| Formula | System | Functional | Remark | Result |
|---|---|---|---|---|
| hydroxylated monoclinic HfO2(-111), with 2.3 terminal OH, 2.3 bridging OH and 2.3 H2O per nm² | C atom (bonded to O and Mo; one of 6 alike) of intact adsorbed Mo(CO)6, coverage 0.76 per nm² | r²SCAN on r²SCAN+rVV10 geometries | less sure, as electrons probably drifted into a level that the hole pulls down | C Bader charge (core-hole state, incl. hole charge) 0.41 e; Bader electron gain ΔN of the adsorbate in response to core ionization (overestimates the transferred charge) 0.07 |
| clean, symmetrically dimerized (2×1) diamond(100) surface | surface C atom (bonded to 3 C, and to Cl of the adsorbate; 0.1 Å above the adsorbate-free surface's top heavy atom) beside reacted BCl3 (split into BCl2 (on C) and Cl (on C)), coverage 0.99 per nm² | r²SCAN on r²SCAN+rVV10 geometries | other products may be lower | Q_Bader of C (ground state) 0.10 e; C Bader charge (core-hole state, incl. hole charge) -0.72 e |
| bare CoSi2(111), ending in a Si-Co-Si trilayer | C atom (in a molecule with no bond to the surface; bonded to 3 H and C; one of 3 alike) of intact adsorbed GaEt3, coverage 0.91 per nm² | r²SCAN on r²SCAN+rVV10 geometries | at best metastable, as a reacted form is lower | Q_Bader of C (ground state) 0.06 e; C Bader charge (core-hole state, incl. hole charge) -1.07 e; Bader electron gain ΔN of the adsorbate in response to core ionization (overestimates the transferred charge) 0.38 |
| bare Ru(0001) | C atom (bonded to 2 H, C and Si) of intact adsorbed Si(nPr)(OMe)3, coverage 0.63 per nm² | r²SCAN on r²SCAN+rVV10 geometries | - | Q_Bader of C (ground state) -0.71 e; C Bader charge (core-hole state, incl. hole charge) -1.41 e; Bader electron gain ΔN of the adsorbate in response to core ionization (overestimates the transferred charge) 0.37 |